Computed values

| formula | case | method | remark | result |
|---|---|---|---|---|
| Pca2₁ HfO₂ with 6.25% La on cation sites, compensated by vacancies on 1.56% of O sites | (111) layer strained biaxially by -1%, random alloy modelled by a single Hf₃₀La₂O₆₃ SQS, no domain walls, long axis as 1 and polarization direction as 3, fluorite taken as the nonpolar reference | r²SCAN | not checked against measurements | C11 372 GPa; C22 378 GPa; C33 386 GPa; C23 129 GPa; C13 117 GPa; C12 146 GPa |
| Pca2₁ HfO₂ with 6.25% Lu on cation sites, compensated by vacancies on 1.56% of O sites | (001) layer strained biaxially by 0%, random alloy modelled by a single Hf₃₀Lu₂O₆₃ SQS, no domain walls, long axis as 1 and polarization direction as 3, fluorite taken as the nonpolar reference | GGA-PBEsol | not checked against measurements | C11 375 GPa; C22 383 GPa; C33 381 GPa; C23 129 GPa; C13 119 GPa; C12 150 GPa |
| wurtzite Al₀.₆₇Sc₀.₃₃N doped with 16.7% Y on the cation sites | (0001)-oriented film at +3% biaxial strain, single Al₂₄Sc₁₆Y₈N₄₈ special quasirandom structure, monodomain | r²SCAN | not checked against measurements | C11 235 GPa; C12 131 GPa; C13 119 GPa; C33 137 GPa; C44 115 GPa |
| polar orthorhombic (Pca21) HfO2 with Y on 6.25% of the cation sites, Ti on 3.12% of the cation sites and compensating vacancies on 1.56% of the O sites | stress-free, one quasi-random Hf29Y2TiO63 cell, single domain, axis 1 the long one and 3 along the polarization as counted from fluorite | HSE06 | not checked against measurements | C11 330 GPa; C22 395 GPa; C33 399 GPa; C23 124 GPa; C13 93 GPa; C12 125 GPa |